Computed values

r2SCAN+rVV10 predicts that bis(cyclopentadienyl)dihydridomolybdenum adsorbed on clean (110) surface of molybdenum (A = 1.12 nm² per cell) (remark: the adsorbed molecule has a nearly broken bond) has a d(C_ads–Mo_surf), shortest of 2.18 angstrom, a d(H_ads–Mo_surf), shortest of 1.93 angstrom, a d_min(Mo_mol–Mo_surf) of 3.15 angstrom, a largest Mo-C bond stretch on adsorption of 85 % and a net QTAIM (Bader) charge of the adsorbed species of -1.65 e.